DFT results

At the r2SCAN with HSE06 band edges level, a F_O center in Ba2(BO3)Br in P-3m1 (growth conditions most conducive to defect formation) (remark: further charges may be stable) shows a formation energy for EF in the middle of the band gap of 0.27 eV.